Calculated properties

[r2SCAN+U] F6InPu [Fm-3m]: mean atoms-in-molecules (AIM) charge on In = 2.24 e, mean atoms-in-molecules (AIM) charge on Pu = 2.39 e, mean atoms-in-molecules (AIM) charge on F = -0.77 e
[r²SCAN] NaZr2(AsO4)3 [R-3c]: average Bader volume per Na atom = 9.8 Å³, average Bader volume per Zr atom = 10.1 Å³, average Bader volume per As atom = 7.8 Å³, average Bader volume per O atom = 17.9 Å³
[r2SCAN+rVV10] AuGe2S2 [C2/m]: S 3p-band center vs. EF (occupied states) = -3.41 eV
[r²SCAN] BaGe2HfO7 [C2]: G-modulus = 53.1 GPa, Young's modulus E = 137 GPa, negative ratio of transverse to axial strain = 0.30, theoretical density = 6.02 g cm⁻³, B = 104 GPa, universal anisotropy index A^U = 1.9
[r²SCAN] AgAu2Sn [Fm-3m]: Sn 5p orbital occupancy per atom = 2.9, Sn 5p-band center vs. EF (occupied states) = -3.95 eV
[r²SCAN] CaTaVIr2 [I-4m2], 193Ir Mössbauer spectrum: δ(Ir) relative to metallic Ir = 2.91 mm/s
[r²SCAN] GaKO12P4 [C2/m]: average electron effective mass = 0.61 m_e
[HSE06] Cl7Cs3Ni [P4/mbm]: calculated band gap = 1.80 eV
[r²SCAN] Au2PdSn [P4/mmm]: optical reflectivity R at 450 nm = 46 %, optical reflectivity R at 550 nm = 45 %, optical reflectivity R at 633 nm = 55 %, optical reflectivity R at 650 nm = 57 %
[r²SCAN] CsNa2Cd2F7 [I4/mmm]: volume = 15.8 Å³/atom
[r²SCAN] La2Mo3O12 (lanthanum(III) molybdate) [P-42_1m]: B0 = 52 GPa
[r2SCAN+rVV10] C8H2ClIN2S2Se2 [Pc]: mean atoms-in-molecules (AIM) charge on C = 0.11 e, mean atoms-in-molecules (AIM) charge on H = 0.09 e, mean atoms-in-molecules (AIM) charge on N = -1.28 e, mean atoms-in-molecules (AIM) charge on Se = 0.44 e, mean atoms-in-molecules (AIM) charge on S = 0.27 e, mean atoms-in-molecules (AIM) charge on I = 0.28 e
[r2SCAN+rVV10 shifted to the HSE06 gap] Hf2S6Te [C2/m]: 589 nm refractive index along an indicatrix axis inclined at 38° to a = 2.99, refractive index along the b axis at 589 nm = 3.91, refractive index (589 nm, 50° from c) = 4.29
[r²SCAN] In2Sc3 [R-3m]: optical reflectivity R at 450 nm = 50 %, optical reflectivity R at 550 nm = 49 %, optical reflectivity R at 633 nm = 46 %, optical reflectivity R at 650 nm = 46 %
[HSE06] Sr3Co3O8 [Cm]: max abs(m) in Co atomic spheres = 2.92 μ_B, max abs(m) in O atomic spheres = 0.20 μ_B
[r2SCAN+U] BaLaMn2O5 [P4/mmm]: bare intraband plasma frequency ħω_p = 2.63 eV, smallest principal Drude plasma energy ħω_p = 0.02 eV, lowest plasmon energy = 1.48 eV, interband absorption onset energy = 2.92 eV, width of the transparency window above the plasmon = 1.43 eV, solar absorptance at zero transmittance = 73 %
[r²SCAN] Ca2Ga3MgPt2 [Cm]: bare intraband plasma frequency ħω_p = 4.26 eV, smallest principal Drude plasma energy ħω_p = 3.09 eV, lowest plasmon energy = 13.16 eV, Q_LSP (−ε′/ε″) at 633 nm = 0.54, solar absorptance at zero transmittance = 39 %, T_lum (film thickness 10 nm) = 36 %
[r²SCAN] Bi2F11Zr [Ibam]: magnetization M = 0.00 μB per atom
[r²SCAN] BaGa2MgZn2 [P-3m1]: G-modulus = 33.3 GPa, Young's modulus E = 82.3 GPa, negative ratio of transverse to axial strain = 0.24, theoretical density = 5.40 g cm⁻³, B = 51.7 GPa, universal anisotropy index A^U = 0.44
[r²SCAN] NY3Zn [Pm-3m]: G-modulus = 66.1 GPa, Young's modulus E = 158 GPa, negative ratio of transverse to axial strain = 0.20, theoretical density = 5.31 g cm⁻³, B = 87.0 GPa, universal anisotropy index A^U = 0.02
[r²SCAN] ZnH2C4O4 [C2/c]: bulk-to-shear modulus ratio = 1.40, vl = 3.55 km/s, transverse sound velocity = 2.15 km/s, average sound velocity = 2.37 km/s, Debye temperature (ΘD) = 318 K, amorphous limit of the lattice thermal conductivity = 0.89 W/m-K
[r²SCAN] AlGeO3 [P-31m]: in-plane (ab) hole effective mass = 1.9 m_e, effective mass of holes in the c direction = 0.36 m_e
[r²SCAN] KSmPdO3 [C2/m]: elastic stiffness constant C11 = 230 GPa, elastic stiffness constant C12 = 69.5 GPa, elastic stiffness constant C13 = 39.9 GPa, elastic stiffness constant C22 = 278 GPa, elastic stiffness constant C23 = 35.3 GPa, elastic stiffness constant C33 = 87.5 GPa
[r²SCAN] C3Nb4Si3Ti2 [C2/c]: Ti 3d orbital occupancy per atom = 2.9, Ti 3d-band center vs. EF (occupied states) = -2.83 eV, Nb 4d orbital occupancy per atom = 4.2, Nb 4d-band center vs. EF (occupied states) = -3.43 eV, Si 3p orbital occupancy per atom = 2.8, Si 3p-band center vs. EF (occupied states) = -3.43 eV